Calculated properties

sapphire (aluminium oxide), carbon at the oxygen position paired with nitrogen at the oxygen position, charge +1, spin 1, about C1 symmetry, nucleus: Al with 5 O at 1.85 to 2.02 Å and 1 N at 2.05 Å, 2.71 Å from the atom with the most spin by HSE06 (remark: the ground state is unsure; the isotropic part lacks core polarization) -> principal ²⁷Al hyperfine value (smallest in size) 22.6 MHz, principal ²⁷Al hyperfine value (middle in size) 23.0 MHz, principal ²⁷Al hyperfine value (largest in size) 30.1 MHz